Computed values

## Pt2Te3 (#166), substitutional nickel on the platinum site (next to 6 Te), 1 out of 16
LDA results
density of states within about 0.4 eV of the Fermi level: 0.391 states/eV per atom

## BaCaAu2 (#225)
PBEsol results
lowest optical phonon at the zone centre (negative if imaginary): 41.52 cm⁻¹

## TaW2MoAs6 (#8), neutral tungsten monovacancy (8-fold site), 30-atom host supercell, chemical potentials taken from the elemental phases
LDA results
remark: doubtful: it includes the strain energy of another functional's geometry
formation energy: 2.27 eV

## SrBi2O4 (#12)
r²SCAN+D3(BJ)-ATM results
calculated widest gap near the Fermi level: 3.286 eV
calculated gap between filled and empty levels: 3.286 eV

## UPb2TeO8 (#14), (001) facet, slab thickness = 4.0 Å
MACE-MPA-0 (machine-learned potential) results
surface energy: 0.55 J/m²

## Zn4STe3 (I-42m)
HSE06 results
lattice constant a: 5.963 Å
lattice constant c: 11.89 Å
density: 5.311 g/cm³
mean distance to the nearest neighbour: 2.486 Å
shortest distance between two atoms: 2.387 Å

## TiVC (#160), (11-20) facet, slab thickness = 7.5 Å
r²SCAN results
work function: 3.12 eV

## Ti2Ni3 (Cmcm)
r²SCAN+rVV10 results
formation energy: -0.42 eV per atom

## Cs2AuMnBr6 (I4/mmm), (100) surface, 3.9 Å film
HISS results
remark: doubtful: it includes the strain energy of another functional's geometry
surface energy: 0.10 J/m²

## LaRuAsO (#129)
PBEsol+DMFT results
largest lasting moment of a d shell in the paramagnet: 0.091 μB
largest instantaneous moment of a d shell: 1.478 μB

## In3P2Sb (#36), (110) facet, slab thickness = 4.2 Å
r²SCAN results
electron affinity: 3.42 eV

## PdSeO3 (#12), free-standing 2D crystal, 3-layer-thick film
HSE06 results
ionization energy: 6.22 eV